DFT results

In substituting for Mg in Mg4YPt2 (space group P42/mnm) (1 in 32) was studied in HISS, where its DOS near EF (about ±0.4 eV) equals 0.399 states/eV per atom.
tolovkite (IrSbS) (space group No. 198) was studied in r2SCAN, where its calculated Eg (direct) equals 1.870 eV.